First-principles data

formula, symmetry, case, functional, remark, result
"InGaZnO4 (amorphous, low density, 5.53 g/cm³)", -, "Ga atom (bonded to 4 O; 2.61 Å from the defect) at an O vacancy (charge +2; the missing O was bonded to 1 In and 2 Ga; nearest metals In at 2.1 Å, Ga at 2.6 Å, Ga at 2.6 Å, In at 3.3 Å and Zn at 3.4 Å)", r²SCAN, such values missed their lab check; a learned potential made the glass, C_Q (e²qQ/h) of ⁷¹Ga -19.5 MHz; quadrupolar asymmetry parameter ηQ 0.84
a free-standing (011) film of 8 cation layers cut from polar orthorhombic (Pca21) ZrO2, -, "polar axis c, at -1.5% biaxial strain, bare, faces named by its polarization as cut", r2SCAN on r2SCAN+rVV10 geometries, "not checked against measurements; the film left that phase as it relaxed, and what it became depends on the search", "surface excess energy per unit area, averaged over both sides and referenced to the equally strained crystal 1.257 J m-2; energy relative to the unstrained bulk monoclinic (P21/c) phase 433.0 meV per cation; vacuum level (VL) offset of the +P face with respect to the −P face 0.00 eV"
gas-phase reaction RuCp(allyl)(CO) → Ru(allyl)(CO) + Cp, -, -, a collision-limit estimate on PBE0-D3(BJ), not checked against measurements, log10 of an upper bound on the high-pressure rate constant in s⁻¹ at 200 °C -24.3; log10 of an upper bound on the high-pressure rate constant in s⁻¹ at 300 °C -16.3; log10 of an upper bound on the high-pressure rate constant in s⁻¹ at 400 °C -10.8
C5H5 adsorbate layer on the ruthenium (10-11) surface, -, periodic surface cell of 0.93 square nanometres, r2SCAN+rVV10//rev-vdW-DF2, not checked against measurements, "average formation energy per adsorbate with respect to CH4 and H2 gases, 1.1 adsorbates/nm² 3.70 eV; average formation energy per adsorbate with respect to CH4 and H2 gases, 2.2 adsorbates/nm² 3.90 eV; average formation energy per adsorbate with respect to CH4 and H2 gases, 3.2 adsorbates/nm² 4.13 eV"
the aqueous cleavage of the Ge-Si bond of Ge(GeH3)2(OH)-SiH3 (a cluster model of SiGe) by F⁻, -, "3 further explicit waters, etchant at 1 mol/L, direct path with no adduct", r2SCAN-D4/SMD//B3LYP-D4, this method missed its lab check; the change with temperature is unreliable; ωB97M-V's barriers for Ge and SiGe are far above those from measured etch rates, log10 of the per-bond transition state theory rate in s⁻¹ at 80 °C in 1 M etchant -8.9
one Ni atom on free-standing monolayer 1H-WSe2 with two neighbouring empty Se columns, -, -, RPBE on r2SCAN+rVV10 geometries, not checked against measurements; a trap on the path costs more to leave; assumes that the spin changes freely; leaving the opening costs more, "permeation barrier across the sheet, referenced to the landing site 1.30 eV"
B in place of one Cu atom in the top plane of the Cu(110) surface, -, -, BEEF-vdW on rescaled rev-vdW-DF2 geometries, the same calculation in rev-vdW-DF2 missed its lab check on pure metals, "substitution energy of B for Cu (B referenced to gas-phase BH3 minus 3/2 H2, Cu to solid Cu) 0.34 eV"
zinc-blende BP, F-43m, interstitial Fe, HSE, a lower state may be missing; this method missed its lab check, max. stable charge state q 1 e; lowest thermodynamically stable charge state 0.00 e
elementary reaction Ru(CH2C(CH)CH2)(CO)3* → Ru(CO)3* + CH2C(CH)CH2* on the Al termination of RuAl(100), -, -, harmonic transition-state theory on RPBE//rev-vdW-DF2, -, "log10(k1/s⁻¹), forward step, T = 200 °C 9.9; log10(k1/s⁻¹), forward step, T = 300 °C 10.6; log10(k1/s⁻¹), forward step, T = 400 °C 11.0; log10 of the reverse reaction rate per site in s⁻¹ at unit coverages and 300 °C 1.1"
the reaction Ir(PF3)2* → Ir(PF3)* + PF3* on Si-terminated IrSi(011) (axes b < a < c), -, -, harmonic transition-state theory on RPBE//rev-vdW-DF2, -, "log10(k1/s⁻¹), forward step, T = 200 °C 1.8; log10(k1/s⁻¹), forward step, T = 300 °C 3.6; log10(k1/s⁻¹), forward step, T = 400 °C 5.0; log10 of the reverse reaction rate per site in s⁻¹ at unit coverages and 300 °C 7.2"
amorphous Al2O3 with 7.2 OH per nm², -, "reaction O-H* + MoO2Cl2 → O-MoO2Cl* + HCl at a full inhibitor layer of methanesulfonic acid (bound by MeSO3H + OH* → CH3SO3* + H2O; 3.6 per nm²), 1.11 nm² cell", r2SCAN+rVV10, one patch of a glass that a learned potential made; the slab has a lower form, H–Cl distance between the reacting atoms in the transition state 1.48 Å; Mo–O distance between the reacting atoms in the transition state 2.19 Å; O–H distance between the reacting atoms in the transition state 1.38 Å; Mo–Cl distance between the reacting atoms in the transition state 2.63 Å
β-Si3N4(0001) surface with 6.0 NH2 and 6.0 NH groups per nm², -, "I atom (bonded to Hf; accepting 2 H bonds from N; one of 4 alike) of intact adsorbed HfI4, adsorbed at a surface density of 0.67 × 10¹⁴ per cm²", PBEsol ΔSCF on r2SCAN+rVV10 geometries, "its lab check passed, but had no case like this", "I 3d5/2 BE (vs. E_vac of the adsorbate-free surface, one-point calibration to experiment) 623.48 eV"
A15 Nb3Si, Pm-3n, relaxed using the r2SCAN functional, HSE, the lattice has imaginary phonons at 295 K in one or more functionals, average Fermi velocity 3.58 ×10⁵ m/s
amorphous SiO2 with 4.1 OH per nm², -, "reaction C3H9Si* + H2 → C3H10Si + H* at a full inhibitor layer of (dimethylamino)trimethylsilane (bound by SiMe3(NMe2) + H* → SiC3H9* + C2H7N; 2.8 per nm²), 1.45 nm² cell, gas at 10 Pa", transition-state theory on optB88-vdW//r2SCAN+rVV10, r2SCAN+rVV10 missed its lab check on layers' densities and losses; one patch of a glass that a learned potential made; the slab has a lower form, "Ea(from adsorbed state, 250 °C) in the Arrhenius rate law 2.45 eV; log10[k(250 °C)/s⁻¹] for the adsorbed precursor state reacting -14.6; lg(k_rev/s⁻¹), T = 250 °C -3.0; log10[k_des(product) (s⁻¹)] at 250 °C 11.6; lg of the reactive collision probability at the surface at 250 °C -26.2"
dissociation of adsorbed CH3OH into adsorbed CH2OH and H on Mo(110) with 2.3 preadsorbed Cp ligands per nm², -, periodic surface cell of 1.75 square nanometres, harmonic transition-state theory on RPBE//rev-vdW-DF2, any barrier to entering the layer is left out, "log10 of the probability of reaction per impinging gas molecule at 300 °C, provided the layer does not block it -12.5"
an extra Al atom in amorphous Al2SiO5, -, mean over cells' lowest sites, HSE06 on r2SCAN geometries, not checked against measurements; a learned potential made the glass, (1+/0) thermodynamic transition level above the valence band edge 4.87 eV